When unstrained MoN (hexagonal) is measured, the density is 9.18 g/cm³ (theoretical density). When unstrained MoN (hexagonal, P63mc) is measured, a = 5.725, c = 5.608 Å (superstructure cell with doubled axes).
Q: What does DFT (PBE) give for delta-molybdenum mononitride (P6<sub>3</sub>mc) (under biaxial strain of +2.4% in the (0001) plane)?
A: The unit-cell parameter a is 5.891 angstrom, the c-axis lattice parameter is 5.581 angstrom, the D<sub>calc</sub> is 8.708 g cm⁻³, the average nearest-neighbor distance is 2.159 angstrom, the shortest Mo nearest-neighbour distance is 2.148 angstrom and the maximum distance from Mo to its first-shell neighbors is 2.247 angstrom.

Q: What does hybrid DFT (HSE06) give for Mg2ZrSiO6 (R3)?
A: The theoretical E<sub>gap</sub> is 6.38 eV.

Task: estimate the DFT (PBEsol) result for a nanosheet of InSbSeTe<sub>2</sub> (in the BiSbSeTe<sub>2</sub> lattice) (remark: doubtful).
Answer: conduction band minimum below the vacuum level 4.49 eV

Task: estimate the DFT (PBEsol) result for ScAgSSe (Cc).
Answer: average electron effective mass 0.89 mₑ

Q: What does Stillinger-Weber (force field) give for ordered Cd<sub>0.5</sub>Zn<sub>0.5</sub>S (I-42d)?
A: The mean atomic volume is 22.2 Å3/atom.

Q: What does HSE06@PBE give for Cd<sub>3</sub>SrF<sub>8</sub> (Pm-3m) (at 2 gigapascals)?
A: The theoretical minimum vertical band gap is 5.726 eV.

Task: estimate the r2SCAN+rVV10 result for PbCdO<sub>2</sub> (P4mm).
Answer: harmonic mean of the directional hole effective masses 0.973 mₑ

Task: estimate the DFT-LDA result for Ag<sub>2</sub>La (P6/mmm) (in the LaCu<sub>2</sub> lattice).
Answer: DOS within ~0.2 eV of E<sub>F</sub> 0.597 states/eV per atom and average v<sub>F</sub> 5.638 10⁵ m/s